First-principles data

Nb2PtPd (space group I4/mmm, #139), same cell size and shape as Nb2PtNi
functional: PBEsol
density of states within about 0.2 eV of the Fermi energy: 0.624 states/eV per atom
mean magnitude of the group velocity on the Fermi surface: 5.886 10⁵ m/s
direction-averaged Drude plasma frequency: 6.934 eV
intraband plasma frequency ωp (E ∥ ab): 7.035 eV
ħω_p,c: 6.728 eV
bulk resistivity × MFP, directional mean: 7.643 10⁻¹⁶ Ω m²